amorphous Ta43Zr43Y14 oxide by r2SCAN with HSE06's shift (remark: a learned potential made the glass) => calculated E_Tauc 4.88 eV, n(633 nm) 2.139
amorphous Ta74Si26 oxide by r2SCAN with HSE06's shift (remark: a learned potential made the glass) => calculated E_Tauc 4.90 eV, n(633 nm) 1.903